{"compound": "hexagonal GeO₂", "system": "Cd_Ge", "method": "DD-RSH-CAM", "distance from the Cd atom to its nearest neighbour, O (charge 0) [Å]": 2.00, "displacement of the Cd atom from the lattice site (charge 0) [Å]": 0.51, "distance from the Cd atom to its nearest neighbour, O (charge -1) [Å]": 2.04, "displacement of the Cd atom from the lattice site (charge -1) [Å]": 0.55, "distance from the Cd atom to its nearest neighbour, O (charge -2) [Å]": 2.10, "displacement of the Cd atom from the lattice site (charge -2) [Å]": 0.24}